Computed values

Q: What does SOGGA11 give for neutral Hf on the Cu site (12-fold site) in hexagonal Cu$_{4}$Hf$_{3}$Si$_{2}$ (P$\bar{6}$2m) (27-atom cell)?
A: The N(E) within ~0.4 eV of E$_{F}$ is 0.446 states/eV per atom.